DFT results

According to r²SCAN shifted to the HSE06 gap, PdAs2O6 [P-31m] has a refractive index at 589 nm (across c) of 2.19 and a refractive index at 589 nm (along c) of 2.28.